ωB97M-V//ωB97X-D3(BJ) run on gaseous RhI2, name: rhodium diiodide (remark: not checked against measurements; probably a little low, as the bonds to iodine come out too short) finished: anion vertical detachment energy = 3.73 eV
PBEsol ΔSCF on HSE06 geometries run on aluminum-doped HfO2/SiO2 on (001) silicon, Si atom (bonded to 4 Si at 2.35 to 2.36 Å; 7.2 Å into the Si from the Si/SiO2 interface at the channel's lower face) in a stack (remark: atoms' shifts narrowly missed their lab check; one small model of the interface; the frozen core made Si's shifts 12% too large in test molecules) finished: core-level Si 2p binding-energy shift (relative to the mean line inside the Si) = 0.00 eV, initial-state part of the Si 2p shift (relative to the mean line inside the Si) = 0.00 eV, final-state (screening) part of the Si 2p shift (relative to the mean line inside the Si) = 0.00 eV
harmonic transition-state theory on rev-vdW-DF2 run on dissociation of Al(CH3CH(CH2)CH3)F2* into AlF2* and CH3CH(CH2)CH3* on Al-terminated Al3Ta(110) (remark: this method missed its lab check on barriers; an earlier saddle may be higher) finished: log10 of the forward rate constant in s⁻¹ (200 °C) = 2.3, log10 of the forward rate constant in s⁻¹ (300 °C) = 4.1, log10 of the forward rate constant in s⁻¹ (400 °C) = 5.4, log10 of the backward rate constant in s⁻¹ (300 °C, per site at unit coverages) = 10.4, log10 of the reaction probability per collision from the gas (300 °C) = 0.0
r2SCAN+rVV10 run on lone Y atom on a substrate-free pristine 1T-PtSe2 single layer (remark: not checked against measurements; may not be converged; a trap on the path costs more to leave) finished: barrier to pass through the sheet from where it lands = 0.85 eV
r2SCAN+rVV10 run on one Fe atom on free-standing monolayer h-BN with a single N vacancy (remark: this method missed its lab check) finished: binding energy (at its deepest site, against the free atom, positive if bound) = 3.81 eV, energy relative to the free atom (at the transition state for passing through) = -0.72 eV, energy relative to bulk Fe (at its deepest site) = 1.07 eV, energy relative to bulk Fe (at the transition state for passing through) = 4.16 eV, energy relative to an adatom on the pristine sheet (at its deepest site) = -3.42 eV, energy relative to an adatom on the pristine sheet (at the transition state for passing through) = -0.33 eV
r2SCAN-D4//ωB97X-D3(BJ) run on gas-phase dissociative ionization e⁻ + CoCp(NH3) → CoCp + NH3⁺ + 2 e⁻ (remark: not checked against measurements) finished: thermochemical threshold energy at 0 K = 11.41 eV
ωB97M-V//ωB97X-D3(BJ) run on gas-phase dissociative electron attachment e⁻ + GeH2(NHMe2) → GeH2⁻ + HNMe2 (remark: not checked against measurements) finished: thermochemical threshold energy at 0 K = 0.15 eV
GGA-PBEsol run on B3-type Ga0.75Sc0.25N with In at 2.08% cation-site occupancy, zero stress, one Ga35Sc12InN48 special quasirandom structure (SQS) (remark: not checked against measurements) finished: energy relative to the wurtzite phase = 47.8 meV per formula unit
HSE06 (relaxed in HSE06) run on N on O's site in amorphous In-Ga-Zn oxide (In:Ga:Zn = 1:1:4), at an O site originally bonded to Ga at 1.85 Å, Ga at 1.85 Å, Zn at 1.92 Å, Fermi level at the conduction band minimum, against ½N2 and ½O2 (remark: a learned potential made the glass; not checked against measurements, and a related check on crystals missed; one site in one model) finished: formation energy (charge +1) = 5.52 eV, formation energy (charge 0) = 4.48 eV, formation energy (charge -1) = 3.62 eV
PBEsol at r2SCAN's lattice run on zircon-type HfSiO4, complex formed by a silicon-on-hafnium antisite defect and the oxygen vacancy, charge +2, Cs symmetry, local vibrational mode: the 3rd highest of 5, mostly of atoms other than the defect's Si, in a phonon gap (remark: its lab check passed, but had no case like this) finished: harmonic wavenumber (96-site cell) = 773 cm-1
r2SCAN with HSE06 band edges run on wurtzite AlN (P63mc), Sb on Al's site (remark: an unsure finite-size correction; a charge may not be stable; such peaks were too low in GaN) finished: emission peak if radiative (hole capture at charge +1) = 2.27 eV
harmonic transition-state theory on RPBE//rev-vdW-DF2 run on OH* → H* + O* on O-precovered Ru(10-15) (8.9 O atoms/nm²), in-plane cell area 1.35 nm² (remark: the layer rearranges into a higher form than its reference, and a lower one may exist; the barrier may be too high, as the path starts above the reactants' lowest state; the search may have missed a lower arrangement of the layer) finished: log10 of the forward rate constant in s⁻¹ (200 °C) = -0.6, log10 of the forward rate constant in s⁻¹ (300 °C) = 1.8, log10 of the forward rate constant in s⁻¹ (400 °C) = 3.4, log10 of the backward rate constant in s⁻¹ (300 °C, per site at unit coverages) = 9.4
spin-polarized r2SCAN+rVV10 on geometries relaxed without spin run on short-circuited IrO2(101)/AlN(0001)/IrO2(101) capacitor with a wurtzite film and O-terminated electrodes, 8 cation monolayers, rutile-phase IrO2 epitaxially strained to the film, monodomain (remark: the same calculation in r2SCAN+rVV10 missed its lab check; an electrode reconstructed; an interface reacted; includes any change in the interface's bonding) finished: change in the electron barrier on polarization switching (pointing away from the electrode minus toward it) = 0.42 eV
GGA-PBEsol run on Si0.5Ge0.5(100)-(2×1) with the single dangling bond of every dimer atom passivated by H, band of the antisymmetric C-H stretch of CH3 bonded to N (the higher in wavenumber of 2 such; 3 modes per cell) at the reacting site after the step Si-H* + Hf(NMe2)4 → Si-Hf(NMe2)3* + HNMe2, in-plane cell area of 1.2 nm² (remark: one random arrangement of the alloy; the product may have lower forms) finished: harmonic wavenumber (intensity-weighted mean) = 3015 cm-1
PBEsol ΔSCF on r2SCAN+rVV10 geometries run on amorphous HfO2 with 6.7 OH per nm², C atom (bonded to 3 H and O) of intact adsorbed SiMe3(OMe), coverage 0.84 per nm² (remark: its lab check passed, but had no case like this; one small patch, and a learned potential made the glass) finished: core-level C 1s binding energy (from the vacuum level of the adsorbate-free surface, calibrated to one measured line) = 291.00 eV
HSE06 (relaxed in HSE06) run on an O vacancy in amorphous InGaZnO4 (cooled at 270 K/ps), 168-atom sample no. 2 (remark: a learned potential made the glass; not checked against measurements; the RPA puts such levels lower in energy; corrected for the glass's own relaxation) finished: transition level below conduction band (+2/0, between each charge's most stable site) = -0.16 eV